First-principles data

Calculations on B2 nickel monoaluminide (at 4.5 gigapascals) with BLYP yield a density of states N(E) averaged over approximately E_F ± 0.2 eV of 0.416 states/eV per atom and a mean magnitude of the group velocity on the Fermi surface of 7.111 10⁵ m/s.